Simulation summary

We ran r2SCAN meta-GGA on Na2MnTi2Se6 (C2/m) and found that its number of electrons in occupied 3d states per Mn atom is 5.3, its VBM-referenced center of mass of the occupied Mn 3d partial DOS is -3.18 eV, its number of electrons in occupied 3d states per Ti atom is 2.6, its VBM-referenced center of mass of the occupied Ti 3d partial DOS is -3.11 eV, its number of electrons in occupied 4p states per Se atom is 4.8 and its VBM-referenced center of mass of the occupied Se 4p partial DOS is -2.98 eV. We ran r2SCAN meta-GGA on orthorhombic V$_{13}$Rh$_{3}$ (Amm2) and found that its number of electrons in occupied 3d states per V atom is 4.0, its occupied V 3d band centre relative to E$_{F}$ is -1.66 eV, its number of electrons in occupied 4d states per Rh atom is 8.2 and its occupied Rh 4d band centre relative to E$_{F}$ is -3.69 eV. When orthorhombic CoTe$_{2}$O$_{5}$ (Pbcn) is calculated with r2SCAN+U, the number of electrons in occupied 2p states per O atom is 5.1 and the VBM-referenced center of mass of the occupied O 2p partial DOS is -3.73 eV. When monoclinic C$_{15}$H$_{16}$O$_{4}$ (P2$_{1}$) is calculated with r2SCAN+rVV10, the number of electrons in occupied 2p states per C atom is 2.7, the VBM-referenced center of mass of the occupied C 2p partial DOS is -4.90 eV, the number of electrons in occupied 1s states per H atom is 0.7, the VBM-referenced center of mass of the occupied H 1s partial DOS is -5.53 eV, the number of electrons in occupied 2p states per O atom is 4.5 and the VBM-referenced center of mass of the occupied O 2p partial DOS is -4.20 eV.